Calculated properties

compound  case  theory  remark  stable defect charge at EF − EV = 0, with EV that of Si [e]  defect charge state with the Fermi level at the Si conduction band edge [e]
interfacial Si vacancy (V_Si) at SiO2/Si(001), model 3  site with 4 bonded Si neighbours, 3.4 Å into Si from interface 1  TASK  one site in one model; shallow levels aren't counted; a nearby site is lower; a lower state of another sort isn't counted; includes a wider rearrangement of the stack  0.00  -1